First-principles data

Formula  Symmetry  Method  Result
AmBS3  #33  r2SCAN meta-GGA  states at Fermi level with spin-orbit coupling 0.41 per eV per atom
Ag2SnTeO6  #12  r2SCAN meta-GGA  volume 12 Å³ per atom